- Hg5Cu3 [P4/mmm]: GAM (remark: doubtful: it relaxed to a cell whose proportions differ from the given one's by over 8%) density of states within about 0.2 eV of the Fermi level 0.351 states/eV per atom